| crystal | system | method | remark | result |
|---|---|---|---|---|
| a-Al$_2$O$_3$ (7.2 OH/nm²) | reaction [C4H9O3P]H* + MoO2Cl2 → [C4H9O3P]MoOCl2(OH)* at a full inhibitor layer of butylphosphonic acid (bound by BuPO3H2 + OH* → PC4H10O3* + H2O; 5.4 per nm²), cell footprint 1.11 nm², gas pressure set to 10 Pa | transition-state theory on ωB97M-V//r2SCAN+rVV10 | not checked against measurements; an unconfirmed saddle; one patch of a glass that a learned potential made; the product can fall back, so it assumes a further step that takes 1 s; the reference layer relaxed to a lower form; the slab has a lower form; with estimated vibrations | log10 of the net rate per site in s⁻¹, ignoring competing reactions (250 °C) -14.1; log10 of the net rate per site in s⁻¹, ignoring competing reactions (400 °C) -14.0; log10 of the net rate per site in s⁻¹, ignoring competing reactions (550 °C) -13.9 |
| clean molybdenum (110) surface | reaction MoCp2H2 → MoH(C5H5)2* + H* (MoCp2H2 = bis(cyclopentadienyl)dihydridomolybdenum) at a full inhibitor layer of bis(dimethylamino)dimethylsilane (bound by SiMe2(NMe2)2 → SiC6H17N2* + ½ H2; 2.0 per nm²), less one molecule per cell,, cell footprint 1.54 nm², gas pressure set to 10 Pa | transition-state theory on rev-vdW-DF2//r2SCAN+rVV10 | not checked against measurements; with estimated vibrations | log10 of the net rate per site in s⁻¹, ignoring competing reactions (150 °C) 4.2; log10 of the net rate per site in s⁻¹, ignoring competing reactions (250 °C) 4.2; log10 of the net rate per site in s⁻¹, ignoring competing reactions (350 °C) 4.1 |